Computed values

Si3Ge (P-4m2) with Al on 6.25% of the Ge sites (7.5×10²⁰ cm⁻³), ordered alloy, periodic array of neutral dopants, at the undoped r2SCAN lattice, no spin-orbit coupling | TASK on r2SCAN geometries (remark: not checked against measurements) | EV(doped) − EV(undoped) with the host cores aligned 0.108 eV | unfolded spectral weight of the valence band maximum 97 % | percentage contribution of aluminum to the valence band maximum (VBM) 2.2 % | ΔEC on doping (host-core aligned) 0.082 eV | CBM spectral weight 96 % | proportion of the CBM wavefunction residing on Al 1.2 %
crystalline GaAs (F-43m) containing 6.25 Si_As impurities per hundred As sites (1.4×10²¹ cm⁻³), periodic array of neutral dopants, at the undoped r2SCAN lattice, no spin-orbit coupling | TASK on r2SCAN geometries (remark: not checked against measurements) | EV(doped) − EV(undoped) with the host cores aligned 0.199 eV | unfolded spectral weight of the valence band maximum 95 % | percentage contribution of silicon to the valence band maximum (VBM) 6.0 % | ΔEC on doping (host-core aligned) 0.218 eV | CBM spectral weight 96 % | proportion of the CBM wavefunction residing on Si 1.7 %